Simulation summary

We ran r²SCAN+rVV10 on a near-interfacial H_i defect in the a-HfO2/single-layer WS2 heterostructure (4.3 Å into the amorphous HfO2 from interface 1, bonded to 1 Hf + 1 O at charge +1, bonded to 2 Hf at charge -1, Fermi level at the VBM of monolayer WS2, against H2 molecules) (remark: one site in one model; its depth differs with its charge; not checked against measurements) and found that its defect formation energy E_f for q = -1 is 2.66 eV.
We ran r²SCAN molecular dynamics on the recoil ejection of CuH from the surface of initially bare Cu(111), then modified (added H: 1.5 per nm²) (kick along the outward normal to the group CuH as a whole with ligands that it shared with its neighbours, which has 9 Cu-Cu and 2 H-Cu bonds to the surface and whose Cu lies 0.96 Å below the highest atom, 0.66 nm² cell at 0 K, one trajectory after a recoil of 4.856 eV) and found that its E_kin,⊥(CuH) at t = 13.99 fs is 4.43 eV, its E_kin,⊥(CuH) at t = 29.39 fs is 3.90 eV, its E_kin,⊥(CuH) at t = 44.79 fs is 3.05 eV, its E_kin,⊥(CuH) at t = 62.39 fs is 2.19 eV, its E_kin,⊥(CuH) at t = 82.19 fs is 1.46 eV and its E_kin,⊥(CuH) at t = 110.79 fs is 0.81 eV.
We ran PBE0-D3(BJ)/SMD//B3LYP-D4 with no outer waters on the aqueous conversion of [NbO(C3H2O4)(C3H3O4)(H2O)2] (distorted pentagonal bipyramidal, singlet, ligand bound by 4 carboxyl O, protonated at carboxyl O) to [NbO(C3H3O4)(C3H4O4)(OH)2] (octahedral, singlet, ligand bound by 3 carboxyl O, protonated at carboxyl O ×3) (balanced by liquid water; ligand, in any protonation state: malonate) (remark: not checked against measurements) and found that its ΔG⦵ at 25 °C is 0.4 kJ/mol.
When a surface Ti atom (bonded to 5 O, and to F of the adsorbate; 1.6 Å below the adsorbate-free surface's top heavy atom; one of 2 alike) beside reacted XeF2 (split into Xe (with no bond to the surface) and 2 × F (on Ti)) on hydroxylated anatase TiO2(001), with 4.7 terminal OH per nm² (coverage 0.78 per nm²) is calculated with HSE06 ΔSCF on r²SCAN+rVV10 geometries (remark: its lab check passed, but had no case like this; the real surface's full reconstruction is left out; other products may be lower; less sure for a transition metal in a compound), the Ti 2p3/2 CLS relative to the substrate component is -0.05 eV.
When a free-standing 0.71 nm thick (001) film of Os2Al3 (space group I4/mmm) (5 atomic layers, both faces Al-terminated and cut 1.26 Å above the next Os layer, 300 K, current along [010]) is calculated with PBEsol + non-self-consistent spin-orbit coupling on rescaled r²SCAN geometries (remark: not checked against measurements), the ballistic conductance per unit width is 4.76 G₀/nm, the ballistic conductance per unit area is 0.521 ×10¹⁵ S/m², the per-area ballistic conductance ratio (G/A)/(G/A)_bulk is 0.922 and the CRTA conductivity divided by the bulk value at identical τ is 1.19.
When the etch step (*Ge)SiH2(OH) → *GeH + SiH(OH)(g) (SiH(OH) leaving) on slab of Ge(111) whose top-layer atoms are each capped with one H (1.25 nm² slab model) is calculated with HSE06-D3(BJ)//r²SCAN+rVV10 with a CCSD(T) cluster correction (remark: r2SCAN+rVV10 missed its lab check on desorption), the reaction energy to separated products is 2.42 eV.
When Ti replacing B in cubic BAs (ground-state configuration in each charge state) is calculated with DD-r²SCAN (remark: not checked against measurements), the relaxation volume at charge -1, Fermi level at the top of the valence band is 20.8 Å³, the relaxation volume in charge state -1 with the Fermi level at the conduction band minimum is 21.8 Å³, the strain derivative of the defect formation energy, dE_f/dε, for biaxial tension in the (001) plane, q = -1, E_F at the VBM is -290 meV/% and the dE^f/dε under [110] uniaxial tension, charge state -1, E_F = E_V is -142 meV/%.
When Cd on a lattice site in cubic diamond (C) (charge -1, spin 1/2, about C3v symmetry, nucleus: Cd with 12 C at 1.90 to 2.60 Å, part of the defect, 1.94 Å from the atom with the most spin) is calculated with HSE06 (remark: the isotropic part lacks core polarization), the Fermi contact coupling constant of ¹¹¹Cd is 328 MHz and the ¹¹¹Cd dipolar hyperfine constant A_dip (A∥ = A_iso + 2A_dip) is -163 MHz.
When Fe on Ga's site next to interstitial Li in beta-Ga2O3 (space group C2/m) (charge +1, spin 5/2, on the Ga site with 6 O at a mean 2.00 Å, about C1 symmetry, nucleus: Ga with 4 O at 1.83 to 1.86 Å, 3.3 Å from the atom with the most spin) is calculated with PBEsol on HSE06 geometries (remark: the isotropic part lacks core polarization), the A_iso(⁶⁹Ga) is 9.39 MHz and the b(⁶⁹Ga) (axial hf term, A∥ = a + 2b) is 0.99 MHz.
We ran HSE06 on Pt on a lattice site neighboring S on a lattice site in Si (charge 0, spin 1, about C3v symmetry, nucleus: Si with 1 Pt at 2.32 Å and 3 Si at 2.34 to 2.36 Å, 2.32 Å from the atom with the most spin, mean of 3 alike) (remark: the ground state is unsure; sensitive to the k-mesh) and found that its net spin within the atom's Voronoi cell is 0.203 electrons, its PAW-sphere s spin population of the atom is 0.016 electrons, its net p-electron spin within the atom's projector augmented-wave sphere is 0.057 electrons and its atomic d spin population ρ_d (PAW sphere) is 0.006 electrons.
When the reaction N2H4(g) + H* → N2H3* + H2(g) (exchange with a surface group; the molecule's H atom bonds to the surface group's H atom, and the rest of the molecule stays on the surface) at a surface Al atom on otherwise adsorbate-free AlN(10-10) (lateral cell size 1.23 nm²) is calculated with r²SCAN+rVV10 (remark: the saddle covers only a later part of the step; the saddle may be that of another motion), the H···H distance at the TS (bond formation) is 0.77 Å, the TS bond length of the scissile N-H bond is 2.50 Å, the TS bond length of the scissile Al-H bond is 3.66 Å and the lower limit of the transition-state imaginary vibrational frequency is 237 cm^-1.
We ran transition-state theory on r²SCAN+rVV10 on the reaction Si-N + HBr → Si-Br + H-N of one molecule with one Si-N bond in Si4O5N2 (amorphous) (breaking one 1.62 Å bond, chosen for its low saddle-point energy, between an attacked Si with 4 N ligands and a leaving N linking 2 Si at an angle of 142°) (remark: not checked against measurements; a learned potential made the glass; the highest of 2 saddles; the attacked bond doesn't fully break; no tunnelling or back reaction) and found that its log10 prefactor (s⁻¹, incl. ZPE term, 25 °C) is 11.9, its log10 rate coefficient (s⁻¹, molecule already at the bond, 400 °C) is 10.2, its log10 of the reaction rate per bond in s⁻¹ at 400 °C, in equilibrium with the gas at 1 bar is 6.4, its log10 prefactor (s⁻¹, incl. ZPE term, 400 °C) is 11.8, its log10 rate coefficient (s⁻¹, molecule already at the bond, 900 °C) is 10.8 and its log10 of the reaction rate per bond in s⁻¹ at 900 °C, in equilibrium with the gas at 1 bar is 6.1.
We ran ωB97X-D3(BJ) on the product complex of the gas-phase ligand exchange Mo(CH2CHCH2)Cp(CO)2 + SiCl4 → MoCpCl(CO)2 + SiCl3CH2CHCH2 (2S+1 = 1) and found that its ΔS(298 K, 1 bar) relative to separated reactants is -163.7 J/(mol K) and its net Hirshfeld charge on the first reactant moiety is 0.29 e.
We ran ωB97M-V/C-PCM//B3LYP-D4 with no outer waters on the aqueous equilibrium [Hf(OH)4(H2O)2] + C7H6O3 ⇌ [Hf(C7H4O3)(OH)2(H2O)3] + H2O (ligand, in any protonation state: salicylate) (remark: not checked against measurements, and ωB97M-V/SMD's mean absolute error on binding constants is 9.3 log units) and found that its common logarithm of the reaction equilibrium constant at 25 °C is 3.9.
When C replacing O neighboring N replacing O in polar orthorhombic HfO2 (space group No. 29) (ground-state configuration in each charge state) is calculated with DD-r²SCAN (remark: not checked against measurements), the lowest principal value of the force dipole tensor at defect charge q = +1, Fermi level at the top of the valence band (positive when it dilates the crystal) is -7.4 eV, the median eigenvalue of P_ij for q = +1 and E_F = E_v (positive = lattice expansion) is 9.4 eV and the maximum principal elastic dipole, charge +1, E_F − E_VBM = 0 (positive for expansion) is 20.2 eV.
We ran HSE06 on defect complex V_O + 2 F near the heterointerface of an amorphous La2O3 film on amorphous SiO2 (0.5 Å deep in a-La2O3, measured from interface 1) (remark: one site in one model; one charge is only metastable; the glass itself may hold the carrier; this method missed its lab check) and found that its (0/-1) charge transition level above the VBM of amorphous La2O3 is 4.75 eV.
We ran r²SCAN on La replacing Al neighboring Y replacing Al in alpha-Al2O3 (charge state 0) (remark: such values missed their lab check) and found that its initial-state O 1s core-level shift ΔE_B with respect to the perfect crystal for the atom at 4.1 Å from the defect centre is -0.43 eV.
We ran G0W0@ωB97X-D3(BJ)//ωB97X-D3(BJ) on gaseous WO2(NH2) (name: amidodioxotungsten) (remark: not checked against measurements) and found that its vertical ionization energy from occupied level 13 (counted from the HOMO, degenerate levels as one) is 28.4 eV.
We ran r²SCAN+rVV10 on ZrCl4* on bixbyite In2O3(111) fluorinated to 10.1 F per nm² (undissociated, 0.56 molecules/nm²) (remark: one of several forms of this termination; a bond of the surface opens) and found that its net charge of the adsorbed species by Bader partitioning is 0.16 e and its shift in the local vacuum level above the surface upon adsorption is 0.49 eV.
We ran DD-PBE0 on HSE06 geometries on Al replacing Si neighboring Al replacing Si in sinoite (Si2N2O) (charge +1, spin 3/2, about C1 symmetry, nucleus: Si with 1 O at 1.61 Å and 3 N at 1.70 to 1.77 Å, 3.51 Å from the atom with the most spin) (remark: the isotropic part lacks core polarization) and found that its A_iso(²⁹Si) is 9.35 MHz and its anisotropic ²⁹Si hyperfine constant b (A∥ = a + 2b) is -0.15 MHz.
We ran r²SCAN on interstitial O in amorphous In-Zn oxide (In:Zn = 5:1) (at a site where it rests at charge 0 as a peroxide ion, with O bonded to Zn at 1.98 Å, Zn at 2.05 Å, In at 2.22 Å, and O bonded to Zn at 2.01 Å, In at 2.42 Å, In at 2.44 Å) (remark: a learned potential made the glass; not checked against measurements, and a related check on crystals missed; a single hole may be bound too weakly; one site in one model; includes a lasting rearrangement of the glass; a lower form of another sort isn't counted; the holes would rather be in the valence band) and found that its (-/2-) level's depth below the conduction band minimum is 0.92 eV and its (-/2-) level relative to the valence band maximum is -0.05 eV.
When an O atom (bonded to 4 In; 3.86 Å from the defect) at an O vacancy (charge 0; the missing O was bonded to 4 In; nearest metals In at 1.7 Å, In at 2.3 Å, In at 2.6 Å, In at 2.7 Å and Ga at 2.9 Å) in a-InGaO (In:Ga = 3:1) is calculated with HSE06 on r²SCAN geometries (remark: such values missed their lab check; a learned potential made the glass; it may ionize in a larger cell), the C_Q (e²qQ/h) of ¹⁷O is 3.23 MHz.
We ran HSE06 ΔSCF on r²SCAN+rVV10 geometries on a surface O atom (bonded to Zn and Ga, and to Zr of the adsorbate; 0.5 Å below the adsorbate-free surface's top heavy atom) beside the adsorbed product of the step O-Zr(C5H5)(NMe2)2* + H2O → O-Zr(C5H5)(NMe2)(OH)* + HNMe2 (earlier: ZrCp(NMe2)3 binds at O-H and loses NMe2 as HNMe2) on non-crystalline InGaZnO4 carrying 6.9 OH per nm² of surface (surface concentration Γ = 0.86 nm⁻²) (remark: its lab check passed, but had no case like this; one small patch, and a learned potential made the glass; the surface is metastable, as it has a lower form; the product may have lower forms) and found that its O 1s binding energy (referenced to the vacuum level of the adsorbate-free surface, calibrated to one measured line) is 534.52 eV and its O 1s CLS relative to the substrate component is -0.02 eV.
When a freestanding Hf0.5Zr0.5O2 membrane with (112) faces and 8 cation layers, derived from the tetragonal P42/nmc polymorph (cations ordered in alternating Hf and Zr planes, 3 HCl added to each face of the 37 Å² surface cell, Miller indices for a 3.6 × 3.6 × 5.2 Å cell) is calculated with r²SCAN+rVV10 (remark: not checked against measurements; it may have no barrier to the lower form; sensitive to the arrangement of H; only metastable), the bulk-referenced out-of-plane strain between cation planes 7 and 8 (labeled from the higher-vacuum-level side) is -1.4 %.
When P replacing C neighboring the C self-interstitial in 4H-SiC (at the k site of the C sublattice, magnetization 0 μB (charge state +3) and 1 μB (charge state +2), metastable geometry in charge state +3) is calculated with r²SCAN (remark: it has rearranged away from the named sites; the pair isn't bound at some charges; the carrier changes its orbital on the way; one vibration describes it poorly; one charge would lose its carrier to a band; such barriers missed their lab check, and real ones can be far lower), the Marcus-theory energy barrier to electron capture, initial charge +3 is 1.53 eV, the hole capture barrier E_b (classical, CCD, initial charge state q = +2) is 0.27 eV and the Marcus hole-capture barrier, q = +2 is 0.17 eV.
We ran HSE06 ΔSCF on r²SCAN+rVV10 geometries on a surface O atom (bonded to H and 3 Cu; 0.1 Å below the adsorbate-free surface's top heavy atom) beside reacted HBr (split into Br (on Cu) and H (on O)) on bare Cu2O(111) (coverage 0.81 per nm²) (remark: its lab check passed, but had no case like this; another termination may be more stable; the surface is metastable, as it has a lower form; includes a rearrangement of the slab; other products may be lower) and found that its O 1s binding energy (referenced to the vacuum level of the adsorbate-free surface, calibrated to one measured line) is 537.89 eV and its O 1s CLS relative to the substrate component is 2.22 eV.
When Hf on Mo's site in amorphous MoN (mean over sites) is calculated with r²SCAN (remark: not checked against measurements; a learned potential made the glass; some hops don't start from their lowest state; sites were chosen for an easy hop of the host's atom), the activation barrier for a jump into an adjacent vacant Mo site is 0.69 eV.
When the Mo/o-Hf0.5Zr0.5O2/Mo stack in short circuit ((001)-oriented Pca2_1 film, (110)-oriented metal) (8 cation planes thick, ordered alloy, bcc Mo strained to fit the film, abrupt single-domain model, polarization counted from cubic fluorite, with Zn in place of all the outermost cations and 1 O removed for each outermost cation at its top interface, polarized away from the top interface) is calculated with PBEsol with a finer k-mesh on r²SCAN+rVV10 geometries (remark: the same calculation in HSE06 missed its lab check), the electron barrier height for polarization directed away from the interface is 2.10 eV, the electron barrier height for polarization directed toward the interface is 1.15 eV, the Φ_p (P pointing away from the interface) is 1.96 eV and the Φ_p (P pointing toward the interface) is 2.91 eV.
We ran r²SCAN on a Ga atom (bonded to 4 O; 3.53 Å from the defect) at interstitial H (charge +1; as a hydroxyl; nearest metals In at 2.7 Å, In at 2.8 Å, Zn at 2.8 Å, Zn at 2.8 Å and Ga at 3.1 Å) in In-Ga-Zn oxide (amorphous, 2:1:3 metal atomic ratio) (remark: not checked against measurements; a learned potential made the glass; includes a lasting rearrangement of the glass; without the cell's charged background, about 0.2 eV higher per unit of positive charge; with the core hole its sign may differ) and found that its initial-state Ga 1s core-level binding energy shift relative to the Ga average in the defect-free film is -0.43 eV and its initial-state Ga 1s core-level shift (CLS) from the same atom's binding energy in the pristine structure is -0.11 eV.
We ran HSE06 ΔSCF on an O atom (bonded to 1 B at 1.36 Å and 1 Si at 1.63 Å with an angle of 141°; bonded to the added B; 1.7 Å into the amorphous SiO2 from the interface) at a Si dangling bond (backed by two O and one Si) with B in place of the Si (charge 0; 1.0 Å into the amorphous SiO2 from the interface) in a stack of SiO2 on (110)-oriented Si (remark: atoms' shifts narrowly missed their lab check; one small model of the interface) and found that its ΔBE (O 1s, same atom, with defect minus without) is 0.36 eV.
When Fe in an interstitial position in rhombohedral Bi2Se3 is calculated with r²SCAN+rVV10 (remark: a lower state may be missing), the no. of unpaired electrons for defect charge +3 is 5, the no. of unpaired electrons for defect charge +2 is 4, the m_loc(Fe), q = +3, PAW-sphere projection is 3.57 Bohr magnetons and the m_loc(Fe), q = +2, PAW-sphere projection is 3.40 Bohr magnetons.
When Si2H6* → 2 SiH3* over Cl-covered, Si-terminated TaSi2(10-12) at an Cl density of 9.2 nm⁻² (lateral cell area: 1.53 nm²) is calculated with RPBE//rev-vdW-DF2 (remark: not checked against measurements; the surface itself rearranges; the layer rearranges into a lower form than its reference; it may split as it lands; the layer rearranges into a higher form than its reference, and a lower one may exist; the layer has a lower arrangement that the search missed; may include a further rebuilding of the surface; the layer is metastable), the reaction energy for separately adsorbed reactants and products is 3.10 eV.